3-cation-layer rutile (P42/mnm) TiO2(110) slab in vacuum, without adsorbed species; HSE06 on r²SCAN+rVV10 geometries (remark: not checked against measurements; these methods wrongly put other TiO2 phases below rutile); energy above the bulk P42/mnm rutile phase: 332.8 meV per cation